Calculated properties

When AgCl₆CsKSb [F4̄3m] is calculated with PET-OMAD-S (machine-learned potential), the ΔHf is -1.29 eV per atom.
When a neutral vacant Ti site (Va(Ti)) in FeB-type SiTi [Pnma] (in the silicon-rich limit, using a cell of 32 atoms) is calculated with r2SCAN, the formation energy is 1.84 eV.
We ran PBE on In₄O₁₂Sc₃Y [R3] (remark: doubtful) and found that its hole effective mass (harmonic mean over directions) is 2.018 mₑ.
When the (100) face of Ge₂HfNi [Pmn2₁] (5.8 Å thick film) is calculated with PBEsol, the workfunction is 4.39 eV.
We ran PBEsol on the (010) surface of PbSn3O8 [Cmmm] (10.3 Å film) and found that its IP is 7.24 eV.
When the (010) face of Al₃As₂Sb [Imm2] (6.2 Å thick film) is calculated with PBEsol, the mean distance to the closest neighbouring atom is 2.489 Å, the distance between the top and bottom atomic planes of the slab is 4.590 Å and the shortest interatomic distance is 2.453 Å.
We ran r2SCAN on neutral antisite Cu on the Mg sublattice (Cu(Mg)) in Cu₂MgO₄ [C2/c] (28-site supercell) and found that its total spin magnetic moment of the cell is 1 μ_B and its largest single-site spin moment (m_max) is 0.642 μ_B.
We ran vdW-DF-cx on a neutral vacant Pt site (Va(Pt)) (next to 6 S) in PtSSe [P3m1] (36-site supercell) and found that its mean density of states in a window of roughly ±0.4 eV centred on EF is 0.341 states/eV per atom.
When a neutral vacant Al site (Va(Al)) (next to 1 As and 3 P) in Al₂As₃In₂P [R3m] (32-site supercell) is calculated with LDA, the computed HOMO-LUMO energy gap ΔEHL is 0.000 eV.
When ScAlN2 [P4/mmm] is calculated with PBE, the unit cell dimension a is 3.059 Å, the unit-cell parameter c is 4.344 Å, the crystallographic density Dx is 4.082 g/cm3, the mean distance to the closest neighbouring atom is 2.163 Å and the shortest interatomic distance is 2.163 Å.
We ran PBE+D3 on a 2D sheet of Al₃Ga₅S₂Se₂Te₄ (remark: doubtful: it includes the strain energy of another functional's geometry) and found that its ΔHf is -0.47 eV per atom.
We ran PBEsol on the (110) face of N₃NaSi₂ [Cmc2₁] (9.5 Å thick film) and found that its electron affinity χ is 1.40 eV.